DFT results

With LDA, we obtain for a sheet of Ge2SSe (+1% uniaxial strain along a shortest lattice vector) a computed band gap Eg of 1.04 eV.